Computed values

crystal	space group	method	color coordinate L*	CIE 1976 a* coordinate	b*	C* value in CIELAB color space
rhombohedral Li2MgPt2Si2	R-3m, no. 166	DFT (r2SCAN)	81	4	7	8
cubic Rb2NaZnF6	Fm-3m, no. 225	DFT (r2SCAN)	36	1	-32	32
hexagonal Sc4SnGeC2	P-6m2, no. 187	DFT (r2SCAN)	79	-2	10	10
ScZrAg6	Pmm2	DFT (r2SCAN)	77	2	9	9
orthorhombic Hf4NbRh3	Pmmm, no. 47	DFT (r2SCAN)	79	2	6	6
Sc5RuIn4	P4/mmm	DFT (r2SCAN)	76	-1	0.00	1
tetragonal Th2Al	I4/mcm, no. 140	DFT (r2SCAN)	89	-1	-1	2
NbIrSi	P21/m	DFT (r2SCAN)	79	0.00	3	3